DFT results

1. Y_Ru in a-Ru70Ta30, arithmetic mean over sites: r²SCAN (remark: this method missed its lab check; a learned potential made the glass; some hops differ from the host atom's; only 1 site gave a value; sites were chosen for an easy hop of the host's atom) relative activation energy for vacancy hopping vs Ru (barrier difference less binding) -2.34 eV